Simulation summary

Formula; Case; Method; Remark; Core-electron binding energy shift ΔCEBE of O 1s from the O mean in the defect-free film [eV]
amorphous indium-zinc oxide (1:5 In:Zn); O atom (neighbours Zn at 1.88 Å (which has 3 O), Zn at 2.03 Å (4 O), Zn at 2.03 Å (5 O), In at 2.15 Å (6 O)), quenched sample no. 6, free of defects; HSE06 ΔSCF on r2SCAN geometries; "not checked against measurements; a learned potential made the glass"; -0.02